Computed values

r2SCAN meta-GGA gives YNbRu2 [P4/mmm] a N(EF) of 0.41 per eV per atom.
r2SCAN meta-GGA predicts that Sc2NbRu3 [Cmmm] has a N(EF) of 0.29 per eV per atom.
r2SCAN meta-GGA predicts that CuTiTaS4 [Imma, no. 74] has a N(EF) of 0.45 per eV per atom.
r2SCAN meta-GGA gives Y2ScAlC [P4/mmm, no. 123] a N(EF) of 0.14 per eV per atom.
r2SCAN meta-GGA gives Sc3Zn2In3 [P-62m] a N(EF) of 0.59 per eV per atom.
r2SCAN meta-GGA predicts that Mg3ZnBi [P21/m] has a N(EF) of 0.27 per eV per atom.
r2SCAN meta-GGA gives ScZr5N6 [C2/m, no. 12] a N(EF) of 0.28 per eV per atom.
r2SCAN+rVV10 predicts that Cs2Sn2Sb2Te [C2/m, no. 12] has a N(EF) of 0.26 per eV per atom.
r2SCAN+U predicts that Ba2FeInO6 [P4/mmm, no. 123] has a N(EF) of 0.45 per eV per atom.
r2SCAN meta-GGA predicts that Y3PtAl3Si2 [P-62m, no. 189] has a N(EF) of 0.41 per eV per atom.
r2SCAN meta-GGA gives Ca3Au2Sb [P-3m1, no. 164] a N(EF) of 0.26 per eV per atom.
r2SCAN meta-GGA predicts that Y4GeSeS2 [P2/m, no. 10] has a N(EF) of 0.31 per eV per atom.
r2SCAN+U gives MgFe2AsO4 [C2/c, no. 15] a N(EF) of 0.017 per eV per atom.
r2SCAN meta-GGA gives Y5Co2Al [I4/mcm, no. 140] a N(EF) of 0.62 per eV per atom.
r2SCAN+U predicts that Pu2Br2Cl3 [C2/m] has a N(EF) of 0.88 per eV per atom.
r2SCAN meta-GGA gives Yb2Ag7 [Cmcm] a N(EF) of 0.57 per eV per atom.
r2SCAN meta-GGA predicts that Mg5Ga4Ge [P4/mmm, no. 123] has a N(EF) of 0.32 per eV per atom.
r2SCAN+rVV10 gives La6P2NTe3 [C2/m, no. 12] a N(EF) of 0.47 per eV per atom.
r2SCAN meta-GGA gives Y3Ru2Zn4 [C2/m] a N(EF) of 0.45 per eV per atom.
r2SCAN meta-GGA gives Cs2Pt3O8 [C2/m, no. 12] a N(EF) of 0.099 per eV per atom.
r2SCAN meta-GGA gives Cu3AmTe3 [R-3, no. 148] a N(EF) of 0.49 per eV per atom.
r2SCAN meta-GGA gives Li2Pd3Ag4 [C2/m, no. 12] a N(EF) of 0.30 per eV per atom.
r2SCAN meta-GGA predicts that A15 W3Si [Pm-3n, no. 223] has a N(EF) of 0.38 per eV per atom.
r2SCAN meta-GGA gives La3Pd2Zn4 [C2/m, no. 12] a N(EF) of 0.68 per eV per atom.
r2SCAN meta-GGA predicts that CaSc2Ga6 [Immm, no. 71] has a N(EF) of 0.23 per eV per atom.
r2SCAN meta-GGA predicts that Ni6Be5B [Cmmm, no. 65] has a N(EF) of 0.38 per eV per atom.
r2SCAN meta-GGA predicts that Ag6Zn6Ga [P6/mmm, no. 191] has a N(EF) of 0.25 per eV per atom.
r2SCAN meta-GGA predicts that Ni5Pd4 [I4/mmm, no. 139] has a N(EF) of 1.12 per eV per atom.
r2SCAN meta-GGA predicts that CrNi2Ir [I-4m2, no. 119] has a N(EF) of 0.79 per eV per atom.
r2SCAN meta-GGA gives Mg9In2Sn [P4/mmm, no. 123] a N(EF) of 0.39 per eV per atom.
r2SCAN meta-GGA gives LaGaAl2 [Amm2, no. 38] a N(EF) of 0.32 per eV per atom.
r2SCAN meta-GGA gives La2Pd3AgSi4 [P-4m2, no. 115] a N(EF) of 0.39 per eV per atom.